[PET-OMat-S (machine-learned potential)] tetragonal IrCoNi2Al4 (space group I4mm): bulk modulus = 175 GPa
[rVV10] orthorhombic HgSnSeTe (space group Amm2): density of states within about 0.2 eV of the Fermi level = 0.437 states/eV per atom